Computed values

Within vdW-DF-cx, a neutral Li interstitial in YSc5InN7 [Cm] (28-atom cell, from the pure elements) (remark: doubtful: it includes the strain energy of another functional's geometry) is found to have a formation energy of 2.5 eV.